Q: What does GGA-PBEsol give for SnGeSiSe6 (P2) (remark: doubtful: the result may have an error that comes from the set-up or the analysis)?
A: The mean distance from the Se site to its first shell of neighbours is 2.389 Å.

Task: estimate the GGA-PBE result for Hg2ZnSe3 (C2).
Answer: mean distance from the Se site to its first shell of neighbours 2.524 Å

Task: estimate the PBE+D3(BJ) result for BiSbSe3 (C2/m).
Answer: mean distance from the Se site to its first shell of neighbours 2.895 Å

Task: estimate the GGA-PBEsol result for HfZrTi2Se8 (Pm).
Answer: mean distance from the Se site to its first shell of neighbours 2.666 Å

Q: What does GGA-PBE give for HfTiSe4 (Pc)?
A: The mean distance from the Se site to its first shell of neighbours is 2.708 Å.

Q: What does GGA-PBEsol give for InAlGa2Se6 (Cm)?
A: The mean distance from the Se site to its first shell of neighbours is 2.551 Å.

Q: What does GGA-PBE give for HfZrNb2Se8 (P2/m)?
A: The mean distance from the Se site to its first shell of neighbours is 2.978 Å.

Task: estimate the rev-vdW-DF2 result for NiPSe3 (C2/m).
Answer: mean distance from the Se site to its first shell of neighbours 2.242 Å

Task: estimate the GGA-PBEsol result for AlGaP2Se8 (C2).
Answer: mean distance from the Se site to its first shell of neighbours 2.234 Å

Q: What does PBE+D3(BJ) give for InAlSe3 (Cm)?
A: The mean distance from the Se site to its first shell of neighbours is 2.679 Å.

Q: What does GGA-PBEsol give for HfZr3Se8 (Pm)?
A: The mean distance from the Se site to its first shell of neighbours is 2.739 Å.

Q: What does r2SCAN+D3(BJ) give for Sb2Se3 (C2/m)?
A: The mean distance from the Se site to its first shell of neighbours is 2.862 Å.

Task: estimate the GGA-PBEsol result for PbCdSe2 (Cm).
Answer: mean distance from the Se site to its first shell of neighbours 2.753 Å

Q: What does r²SCAN give for LaAlTa2Se8 (C2)?
A: The mean distance from the Se site to its first shell of neighbours is 2.526 Å.

Task: estimate the r2SCAN+D3(BJ) result for BiSe2 (C2/m).
Answer: mean distance from the Se site to its first shell of neighbours 2.742 Å

Task: estimate the PBE+D3(BJ) result for InSbSe3 (C2/m).
Answer: mean distance from the Se site to its first shell of neighbours 2.843 Å